First-principles data

[HSE06] Mg3MoN4 (#11): calculated band-gap energy = 3.31 eV
[r2SCAN] SrPtSe2 (#148): calculated band-gap energy = 1.51 eV
[HSE06] wurtzite AlN (P63mc): calculated band-gap energy = 5.60 eV; vs experiment: band gap = 6.0 eV (direct)
[HSE06] ZnSiN2 (P41212): calculated band-gap energy = 4.29 eV